Crystal; Symmetry; System; Theory; Mean distance to the nearest neighbour [Å]; Distance between the film's outermost nuclei [Å]; Shortest distance between two atoms [Å]
HfZrAg; I4mm; (110) surface, 6.8 Å film; DFT-r2SCAN; 2.910; 4.484; 2.875
orthorhombic Hg3Zn2SeTe4(010); Imm2; 6.6 Å thick film; DFT-HSE06; 2.661; 4.997; 2.499